| Formula | Symmetry | Theory | Result |
|---|---|---|---|
| YCo₂Si₂ | I4/mmm | r2SCAN | orbital-resolved DOS at EF for Y 4d (eV⁻¹ per Y atom) 0.44; orbital-resolved DOS at EF for Co 3d (eV⁻¹ per Co atom) 0.57; orbital-resolved DOS at EF for Si 3p (eV⁻¹ per Si atom) 0.17 |
| Y₂InAs | R3̄m | r2SCAN+rVV10 | average Bader charge of Y 1.66 e; average Bader charge of In -1.42 e; average Bader charge of As -1.91 e |